Simulation summary

MgTaIr₂ (I4/mmm) | r²SCAN | cell parameter a: 4.218 Å | c: 6.920 Å | crystallographic density D_x: 15.91 g/cm3 | mean nearest-neighbour (NN) spacing: 2.728 Å
InAlBSb3 (Pmn21) | optB88-vdW (remark: doubtful: it includes the strain energy of another functional's geometry) | formation energy: 0.2 eV atom⁻¹
Cu₄Sn₂Se₃STe₂ (P1) | LDA | calculated E_g: 0.0 eV
Sr₂CaPbTe₄ (P2/m), +1% axial strain in the [001] direction | PBEsol | min. optical phonon freq. at Γ (imag. as negative): 39.55 cm-1 | relative permittivity ε_r (electronic contribution, averaged over directions): 8.145 | static refractive index n(0) averaged over directions: 2.854
InGaAl2N4 (P-42m), +0.8% biaxial strain in the (110) plane | PBEsol | volume: 12 Å³ per atom
Cd₂Zn₃S₂Te₃ (R3m) | r²SCAN+SOC | volume: 27 Å³ per atom
SmOsGe₃ (I4mm) | PET-OMat-S (machine-learned potential) | min. optical phonon freq. at Γ (imag. as negative): 77.69 cm-1
La₃NOS₂ (C2/m) | r²SCAN | shortest center-to-vertex distance in the La coordination polyhedron: 2.261 Å | distance from La to its farthest first-shell neighbor: 2.484 Å
TiNbNi2Zn2 (P-3m1), at 10 GPa | PBEsol | volume: 12 Å³ per atom
Na₄Br₃F (Pm-3m) | PET-MAD-S 1.6 (machine-learned potential) | Voigt–Reuss–Hill shear modulus: 14.30 GPa | Hill-averaged Young's modulus: 35.96 GPa | maximum phonon frequency at Γ (simulation cell): 202.3 cm-1 | Poisson's ratio from the Hill-averaged bulk and shear moduli: 0.257 | longitudinal wave velocity of the polycrystalline aggregate: 3.769 km/s | S-wave velocity of the polycrystalline material: 2.155 km/s
Y2Si3Al3 (Pmmm) | HSE06 | bulk modulus B_0: 82 GPa
PbMn2I6 (C2/m) | optB88-vdW | volume: 37 Å³ per atom
Nb₃W₃Mo₃Mn₂Fe (Imm2) | TM | magnetic moment: 0.1 μ_B/atom
MgSbO₂F (P2₁/m), +1% axial strain in the [001] direction | r²SCANh | calculated min. direct gap: 4.876 eV
Lu3TeS2 (P-3m1) | HSE06 | density of states within about 0.2 eV of the Fermi energy: 0.439 states/eV per atom | Voigt–Reuss–Hill shear modulus: 39.21 GPa | Hill-averaged Young's modulus: 102.7 GPa | elastic stiffness c11: 142.3 GPa | elastic stiffness c12: 56.98 GPa | elastic stiffness c13: 70.57 GPa
ZnN6 (P21/c), -1% biaxial strain in the (001) plane | r²SCAN+D3(BJ) | volume: 13 Å³ per atom
ordered Sn₀.₂₅Si₀.₇₅ (R3m), (0001) biaxial strain, ε_∥ = +1.6%, ε_⊥ = 0 | HSE06 | calculated E_g: 0.8 eV
Ce3SnO8 (Pm-3m) | MACE-MPA-0 (machine-learned potential) | volume: 13 Å³ per atom
Mo₄V₂C₃ (P31m) | mBEEF | volume: 12 Å³ per atom
NaLa₂NbO₆ (R3) | HSE06 | calculated E_g: 5.3 eV
gamma-TiAl, uniaxial strain ∥ [001]: -3%, transverse dimensions constant | LDA | calculated E_g: 0.0 eV [measured: unstrained TiAl (phase not stated): band gap 0 eV (metallic, no gap)]
WNb₄ (C2/m) | PBEsol | volume: 17 Å³ per atom
CuAuZnGeTe₄ (I-4) | PBEsol (remark: without LO-TO splitting) | highest phonon wavenumber at q = 0 (without LO–TO splitting): 202 cm-1
Ba₈CuAu₃ (C2/m) | PET-MAD-S 1.6 (machine-learned potential) | bulk modulus B_0: 21 GPa